Calculated properties

PBEsol+SOC run on Mn3N2 (space group R-3c), (0001) surface, 9.1 Å film finished: calculated energy band gap = 0.00 eV
HSE03 run on Sn5Ge3Si4 (space group P3m1), Sb substituting for Sn (site 4 of 5), 6.67% Sb (remark: doubtful: the moment doesn't fit the electron count, so bands are partly filled on this k-mesh) finished: net spin magnetization integrated over the cell = 0.506 Bohr magnetons, largest atomic spin magnetic moment = 0.021 Bohr magnetons
vdW-DF-cx run on A15 V3Sb, Bi_Sb defect, 1 out of 8 (remark: doubtful: it includes the strain energy of another functional's geometry) finished: ΔE_sub = 1.42 eV
r2SCAN+D3(BJ) run on Sc6Ag5Sn (space group #71) finished: V/N = 20.0 Å^3/atom
LDA run on Pt2CuGa (space group #139), (100) slab, d_slab = 6.0 Å finished: E_vac − EF = 5.17 eV
PBEsol run on YAlN2 (space group #33), (010) slab, d_slab = 3.5 Å finished: specific surface energy = 1.36 J m-2
HSE06 run on ZrO2 (zirconium oxide) (space group #29), (110) slab, d_slab = 3.6 Å finished: E_vac − E_CBM = 1.80 eV [experimental value: ZrO2 (phase not stated): electron affinity 2.5 eV]
GW (G0W0@r2SCAN) run on Li3AlGa2O6 (space group #8), (010) slab, d_slab = 4.6 Å finished: calculated energy band gap = 5.73 eV
r2SCAN run on VIn2AlO6 (space group #146), Vac_In (q = 0) defect (site 2 of 2), 40-atom cell, μi = μi(pure element) finished: formation enthalpy = 2.03 eV
LDA run on CaRuPd2Ga4 (space group #166) finished: near-Fermi-level density of states (DOS, window half-width ≈ 0.4 eV) = 0.415 states/eV per atom
r2SCAN+rVV10 run on VCo7 (space group #225), neutral vanadium antisite on the Co site (next to 12 Co), 32-site supercell (remark: doubtful) finished: near-Fermi-level density of states (DOS, window half-width ≈ 0.4 eV) = 0.830 states/eV per atom, DOS spin polarization near EF = -74.73 %, net spin magnetization integrated over the cell = 32.12 Bohr magnetons, largest atomic spin magnetic moment = 2.061 Bohr magnetons
PBEsol run on Gd3Ag3SiGe2 (space group P-6) finished: heat of formation = -0.69 eV/atom
r2SCAN-L run on Rh3Ga2Al2 (space group #166), Pb_Al defect, 1 out of 8 finished: near-Fermi-level density of states (DOS, window half-width ≈ 0.4 eV) = 0.413 states/eV per atom
BLYP run on B2 VRu (space group Pm-3m) (remark: doubtful: it includes the strain energy of another functional's geometry) finished: heat of formation = -0.20 eV/atom
MS1 run on InAu3Sn (space group #59), (100) slab, d_slab = 3.7 Å (remark: doubtful: it includes the strain energy of another functional's geometry) finished: specific surface energy = 0.58 J m-2
rMS-RPBEl run on W3Mo3Pt2 (space group #99), Ga_Pt defect (next to 4 Mo and 8 W), 1 out of 8 finished: near-Fermi-level density of states (DOS, window half-width ≈ 0.4 eV) = 0.724 states/eV per atom
r2SCAN run on Sc2ZrPd (space group #123), (110) slab, d_slab = 9.3 Å finished: specific surface energy = 1.31 J m-2
OFR2 run on Sc3Rh2 (space group P-3m1), (0001) surface, 5.5 Å film finished: calculated energy band gap = 0.00 eV
r2SCAN run on NbMo3Al4 (space group #107) finished: heat of formation = -0.23 eV/atom
r2SCAN+SOC run on La2Pd6Al (space group #164) (remark: doubtful: it includes the strain energy of another functional's geometry) finished: heat of formation = -0.89 eV/atom
SevenNet-0 (machine-learned potential) run on Y12Ni6Sn (space group Im-3), Ag substituting for Ni, 1 in 12 finished: ΔE_sub = 0.60 eV
rev-vdW-DF2 run on Sn4S2OSe3Te2 (space group #6) finished: heat of formation = -0.39 eV/atom
PBEsol run on Mn2Pt2Ni7 (space group #12) finished: heat of formation = -0.04 eV/atom
HSE06 run on BaZnSe2 (space group Pnma), (001) surface, 7.6 Å film finished: IP = 5.40 eV
evGW@r2SCAN run on TaCl4 (space group C2/m), neutral Cl vacancy (site 1 of 3), 40-atom cell finished: calculated occupied-unoccupied gap = 2.318 eV
r2SCAN run on Ga2Al5P7 (space group #44) finished: a = 3.871 angstrom, lattice constant b = 27.08 angstrom, cell parameter along the c axis = 5.469 angstrom
HSE12s run on BaMgCu2 (space group #166), (11-20) slab, d_slab = 6.8 Å (remark: doubtful) finished: near-Fermi-level density of states (DOS, window half-width ≈ 0.2 eV) = 0.451 states/eV per atom
HISS+SOC run on CsGaH4 (space group #62), (100) slab, d_slab = 14.8 Å finished: E_vac − E_CBM = 0.98 eV
HSE06 run on PbSnSe2 (space group #166), (11-20) slab, d_slab = 4.3 Å finished: E_vac − E_CBM = 3.21 eV
HSE06 run on CaCu8As4 (space group #87), (101) slab, d_slab = 3.6 Å finished: near-Fermi-level density of states (DOS, window half-width ≈ 0.2 eV) = 0.394 states/eV per atom
HISS run on VNbO4 (space group #51), Vac_Nb (q = 0) defect, 24-site supercell finished: net spin magnetization integrated over the cell = 3 Bohr magnetons, largest atomic spin magnetic moment = 0.857 Bohr magnetons
HSE06 run on ErSeO3Cl (space group #62) (remark: doubtful) finished: calculated energy band gap = 5.73 eV